First-principles data

compound  system  functional  remark  XPS chemical shift of Ni 2p3/2 from the substrate component [eV]
bare (010) surface of NiSi (space group Pnma, b < a and b < c)  surface Ni atom (bonded to 4 Si, and to C and Co of the adsorbate; 0.1 Å above the adsorbate-free surface's top heavy atom) beside intact adsorbed CoCp(CO)2, at a coverage of 0.89/nm²  RPBE ΔSCF on r2SCAN+rVV10 geometries  its lab check passed, but had no case like this; the thin slab distorts; the surface is metastable, as it has a lower form; partly dissociated, with a bond stretched by over 18%  -0.66